Formula	Space group	Case	Functional	Result	expt.
PdPtS₄	P2/m, No. 10	two-dimensional crystal, 1 ML	PBE+D3(BJ)	mean distance to the closest neighbouring atom 2.386 angstrom; thickness t measured between outermost atomic centres 2.500 angstrom; lattice parameter a 3.524 angstrom; b-axis length 6.100 angstrom	-
BiScO₂S	Cmcm, No. 63	-	DFT-r2SCAN	electron effective mass m* 0.57 m_0	-
In₄GaB₃Al₂Sb₁₀	C2, No. 5	-	DFT-r2SCAN	Ga–neighbour distance averaged over the 4 closest atoms 2.702 angstrom; B–neighbour distance averaged over the 4 closest atoms 2.353 angstrom	-
3R-niobium disulphide	-	two-dimensional crystal, 2-layer-thick film	PBE+D3(BJ)	mean distance to the closest neighbouring atom 2.467 angstrom; thickness t measured between outermost atomic centres 9.071 angstrom; avg. interlayer spacing 5.934 angstrom	-
B₄PN₃	P-43m, No. 215	V_P×, 64-site supercell, all Δμ = 0 relative to the elemental phases	DFT-PBE	formation enthalpy 3.42 eV	-
Sb₄S₃Te₃	C2/m, No. 12	-	DFT-PBEsol	crystallographic density D_x 5.776 g/cm3; mean distance to the closest neighbouring atom 2.789 angstrom; lattice parameter a 19.41 angstrom; b-axis length 4.078 angstrom; c lattice constant 7.057 angstrom; β (conventional cell) 96.00 °	-
WO3	Pm-3m	neutral Ar interstitial, 32-atom cell	DFT-PBEsol	computed largest gap near E_F 0.542 eV; computed energy separation between the highest filled and lowest empty states 0.542 eV	undoped WO3 (P21/c): band gap 2.76 eV
B₁₂Ge₂C	Cm, No. 8	-	DFT-PBE	computed band-gap energy 0.66 eV	-